Computed values

In2AlGaO6 (Cm) / DFT-PBEsol / InAlO<sub>3</sub>–InGaO<sub>3</sub> mixing energy (C2/m endmembers as reference) 3.747 meV atom⁻¹